CdHg4S5 (I-4m2, No. 119) / rev-vdW-DF2 / volume 26.7 Å³/atom
FeCo6Pt7 (P4/mmm, No. 123), -1.5% biaxial strain in the (001) plane / r2SCAN meta-GGA / net moment 1.27 μB/atom
Ba3Bi2O6 (I4/mmm, No. 139) / DFT-LDA (remark: doubtful: the gap is so narrow that the bands may be inverted) / hole mass (harmonic mean over directions) 0.187 m_e
IrSi (P213, No. 198) / DFT (PBEsol) / longitudinal speed of sound in a polycrystal 5.366 km/s / transverse speed of sound in a polycrystal 2.603 km/s / elastic Debye temperature 368.3 K
Al4As3Sb (Pmm2, No. 25) / GFN1-xTB (tight binding) / volume 22.5 Å³/atom
Cu2TlSe2 (I4/mmm, No. 139) / DFT (PBE) / density of states within about 0.2 eV of the Fermi level 0.458 states/eV per atom
GaTe, 2D form, +4% uniaxial strain in its plane, at right angles to a shortest lattice vector / HSE06@PBE / electron affinity 3.17 eV
MgCdSnGeO6 (R3, No. 146), -1% uniaxial strain along [1-100] / r2SCAN meta-GGA / hole mass (harmonic mean over directions) 1.892 m_e
MnPtPd2Ni4 (P4mm) / PET-OMat-S (machine-learned potential) / lowest optical phonon at the zone centre (negative if imaginary) 102.2 cm⁻¹
Hf2S3Se (P3m1, No. 156) / r2SCAN+rVV10 (remark: doubtful: it includes the strain energy of another functional's geometry) / energy of formation -1.56 eV/atom
CdZnTe2 (R3m) / DFT (PBEsol) / volume 31.0 Å³/atom
NbTiV2Si4 (Pmmm, No. 47), -1% biaxial strain in the (010) plane / DFT (PBE) / density of states within about 0.2 eV of the Fermi level 0.625 states/eV per atom
Sn2Si3Ge5 (I-4m2), -2.4% uniaxial strain along [110], other dimensions held / DFT (PBEsol) / energy relative to the unstrained cell 5.132 meV/atom / uniaxial stress, positive in tension -2.740 GPa
CdSn3O4, sheet, -1% uniaxial strain in its plane, at right angles to a shortest lattice vector / DFT (PBEsol) (remark: doubtful) / hole mass (harmonic mean over directions) 3.697 m_e
LiMgF3 (Pm-3m, No. 221) / DFT (PBEsol) / volume 11.6 Å³/atom
Pb2ZrTiO6 (Pmm2, No. 25) / LAK / calculated smallest direct gap 2.921 eV
La2ScAlO6 (R-3, No. 148), +0.8% biaxial strain in the (0001) plane / SevenNet-l3i5+D3(BJ) (machine-learned potential) / energy relative to the unstrained cell 1.749 meV/atom / mean in-plane stress, positive in tension 2.873 GPa
cubic perovskite CsCdF3 / DFT (PBE) (remark: without LO-TO splitting) / top optical phonon 331 cm-1
Hg2Sb2Te5 (P-3m1, No. 164), -2% biaxial strain in the (0001) plane / DFT-LDA (remark: doubtful) / density of states within about 0.2 eV of the Fermi level 0.286 states/eV per atom
K2TiMoO6 (P4/mmm, No. 123) / revTPSS (remark: doubtful: it includes the strain energy of another functional's geometry) / energy of formation -2.22 eV/atom
Al4HfZrC5 (R3m, No. 160), +1.6% biaxial strain in the (0001) plane, other dimensions held / MACE-MPA-0 (machine-learned potential) / energy relative to the unstrained cell 8.820 meV/atom / mean in-plane stress, positive in tension 6.882 GPa
Al3PAs2 (Imm2, No. 44) / r2SCAN meta-GGA / hole mass (harmonic mean over directions) 0.294 m_e
Ag2TaNbO6 (R3, No. 146), +2.4% biaxial strain in the (0001) plane / DFT (PBEsol) / volume 12.2 Å³/atom
RhPtO4 (Pmmm, No. 47), -2.4% biaxial strain in the (001) plane / DFT (PBE) / volume 10.6 Å³/atom